Computed values

compound  symmetry  functional  calculated energy difference ΔE (absorption onset minus band gap) [eV]  photon energy at which the direct absorption coefficient reaches 10 μm⁻¹ [eV]  absorption coefficient at 589 nm from direct transitions [per μm]  theoretical maximum power conversion efficiency of a 0.5 μm thick solar cell from direct absorption [%]
Ba$_{2}$ZrW$_{2}$N$_{6}$  R$\bar{3}$m  r2SCAN shifted to the HSE06 gap  0.74  3.29  0.00  9.4
Mn$_{3}$Fe$_{2}$Sn(PO$_{4}$)$_{6}$  P1  r2SCAN+U shifted to the HSE06 gap  0.74  3.53  2.6  16.1